Task: estimate the r2SCAN+rVV10 result for a gain peak (mostly the O-H stretch of hydrogen-bonded OH bonded to Si) in the infrared difference spectrum (after less before, reacting groups only, field normal to the surface, 20 cm-1 line width) of the step (O)2Hf(NEtMe)2* + H2O → (O)2Hf(NEtMe)(OH)* + HNEtMe (earlier: Hf(NEtMe)4 binds at O-H and loses NEtMe as HNEtMe, then the grafted group loses NEtMe as HNEtMe to another O-H) on OH-terminated amorphous SiO₂ (4.1 OH nm⁻²) (1.5 nm² cell) (remark: such values missed their lab check in r2SCAN+rVV10; one small patch, and a learned potential made the glass; the product may have lower forms).
Answer: harmonic vibrational frequency 3506 1/cm